TASK run on Mg_Ga near the a-SiO₂/a-InGaZnO₄ interface (model 2), 3.9 Å into the a-InGaZnO₄ from interface 1 (remark: one site in one model; a metastable level in HSE06; involves a charge at which the stack's own anions bond to each other; the same calculation in HSE06 missed its lab check) finished: thermodynamic transition level ε(+1/0) relative to the valence band maximum of amorphous InGaZnO₄ = 0.44 eV